Nb<sub>3</sub>Hf<sub>2</sub>S<sub>2</sub> (I4/mmm, #139) / DFT-r2SCAN / calculated VBM–CBM gap: 0.0 eV
GeV<sub>4</sub>O<sub>8</sub> (F-43m, #216) / DFT-r2SCAN / calculated VBM–CBM gap: 0.5 eV
CuMoGeP<sub>3</sub> (P3m1, #156) / DFT-HSE06 / calculated VBM–CBM gap: 0.0 eV
Zr2RuO6 (Pca21) / DFT-r2SCAN / calculated VBM–CBM gap: 0.1 eV
ZrO<sub>2</sub> (zirconium oxide) (P3, #143) / DFT-HSE06 / calculated VBM–CBM gap: 4.8 eV; vs observed: ZrO2 (phase not stated): band gap = 5.8 eV (indirect)
Al<sub>4</sub>RhLaSi<sub>2</sub> (I4mm, #107) / DFT-r2SCAN / calculated VBM–CBM gap: 0.0 eV
Ga<sub>4</sub>Mg<sub>4</sub>AgK<sub>2</sub>NOF<sub>24</sub> (Pm, #6) / DFT-HSE06 / calculated VBM–CBM gap: 2.8 eV
Pd2Al3O7 (P3) / DFT-r2SCAN / calculated VBM–CBM gap: 0.0 eV
Co<sub>5</sub>Y<sub>2</sub>LuCa<sub>2</sub>C<sub>5</sub> (P4<sub>2</sub>/mmc, #131) / DFT-r2SCAN / calculated VBM–CBM gap: 0.0 eV
HgTeS<sub>3</sub> (R3c, #161) / DFT-HSE06 / calculated VBM–CBM gap: 2.3 eV
Sr<sub>6</sub>O<sub>14</sub> (C2/m, #12) / DFT-r2SCAN / calculated VBM–CBM gap: 0.6 eV
Y<sub>2</sub>Ba<sub>2</sub>S<sub>5</sub> (P2<sub>1</sub>/m, #11) / DFT-r2SCAN / calculated VBM–CBM gap: 1.9 eV